First-principles data

LaBiO2Br2 (P4mm) | evGW0@r2SCAN | absorption edge at α = 10 μm⁻¹ 4.897 eV | R(589 nm) 15.32 % | refractive index at 589 nm 2.286 | extinction coefficient k at 589 nm 0.000 | refractive index at 193 nm 3.081 | extinction coefficient k at 193 nm 1.351
Mg3SnSTe3 (Cm) | DFT (PBEsol) | absorption edge at α = 10 μm⁻¹ 1.523 eV | R(589 nm) 39.73 % | refractive index at 589 nm 3.913 | extinction coefficient k at 589 nm 1.353 | refractive index at 193 nm 1.343 | extinction coefficient k at 193 nm 2.475
SrY2F8 (C2/m, No. 12) | DFT (r2SCAN) | absorption edge at α = 10 μm⁻¹ 9.098 eV | R(589 nm) 4.686 % | refractive index at 589 nm 1.553 | extinction coefficient k at 589 nm 0.000 | refractive index at 193 nm 1.676 | extinction coefficient k at 193 nm 0.000
ordered ZnS0.25Te0.125Se0.625 (Pm, No. 6) | GW (G₀W₀@PBE) | absorption edge at α = 10 μm⁻¹ 3.651 eV | R(589 nm) 21.54 % | refractive index at 589 nm 2.732 | extinction coefficient k at 589 nm 0.015 | refractive index at 193 nm 3.311 | extinction coefficient k at 193 nm 2.365
Cu2CdGeSeS3 (Cm) | DFT (PBEsol) | absorption edge at α = 10 μm⁻¹ 1.387 eV | R(589 nm) 27.21 % | refractive index at 589 nm 2.863 | extinction coefficient k at 589 nm 0.901 | refractive index at 193 nm 2.083 | extinction coefficient k at 193 nm 1.937
orthorhombic Bi2SiO5 (Cmc21, No. 36) | DFT (PBEsol) | absorption edge at α = 10 μm⁻¹ 4.242 eV | R(589 nm) 17.22 % | refractive index at 589 nm 2.419 | extinction coefficient k at 589 nm 0.000 | refractive index at 193 nm 2.547 | extinction coefficient k at 193 nm 1.464
ordered Mg0.5Cd0.5HfTiO5 (Cm, No. 8) | DFT (PBEsol) | absorption edge at α = 10 μm⁻¹ 3.477 eV | R(589 nm) 15.98 % | refractive index at 589 nm 2.332 | extinction coefficient k at 589 nm 0.000 | refractive index at 193 nm 2.256 | extinction coefficient k at 193 nm 1.248
Tl3AgH4 (Imm2, No. 44) | DFT (r2SCAN) | absorption edge at α = 10 μm⁻¹ 1.722 eV | R(589 nm) 47.47 % | refractive index at 589 nm 4.629 | extinction coefficient k at 589 nm 1.887 | refractive index at 193 nm 1.160 | extinction coefficient k at 193 nm 1.712